Within PBEsol+D3(BJ), In2GaAl2BAs6 (space group P1) (P1 order with 55% unlike pairs) (remark: doubtful: it includes the strain energy of another functional's geometry) is found to have an energy measured from that of the Cm ordering with an unlike-pair fraction of 30% of -0.290 meV per atom.